First-principles data

1. hexagonal ErZn$_5$ [P6/mmm], -1.5% uniaxial strain along [0001]: DFT (PBEsol) magnetic moment 0.40 μB/atom
2. PtNiCu3 [R3m], +1% biaxial strain in the (0001) plane: DFT (PBEsol) magnetic moment 0.09 μB/atom
3. VSnS4 [P-3m1]: rev-vdW-DF2 magnetic moment 0.17 μB/atom
4. monoclinic MnFe$_2$Ni$_3$ [C2/m]: DFT (PBE) magnetic moment 1.53 μB/atom